Computed values

compound  space group  system  functional  result
Ge4SSe3  Pm  -  rVV10  volume per atom 24.4 Å³/atom
HfTiO4  P-421m  (001) surface, 18.5 Å film  DFT-PBEsol  ⟨d_NN⟩ 1.910 Å; distance between the top and bottom atomic planes of the slab 16.98 Å; min. internuclear distance 1.830 Å
Lu2Si2O7  C2/m  -  DFT-PBE  heat of formation -3.29 eV/atom
KFe2As2  I4/mmm  -  revPBE  net magnetic moment μ 0.33 μB per atom